Calculations on a surface Ru atom (bonded to H and 9 Ru, and to Si of the adsorbate; 0.1 Å above the adsorbate-free surface's top heavy atom; one of 2 alike) beside reacted SiH2(NEt2)2 (split into C8H20N2Si (on Ru) and 2 × H (on Ru)) on bare Ru(0001) surface (0.63 nm⁻² coverage) with r2SCAN on r2SCAN+rVV10 geometries (remark: other products may be lower) yield a Bader charge of Ru (ground state) of -0.22 e, a Bader charge of Ru (with the core hole, counting its charge) of -0.49 e and a range of the initial-state Ru 3d5/2 shifts over the like atoms (highest less lowest) of 0.08 eV.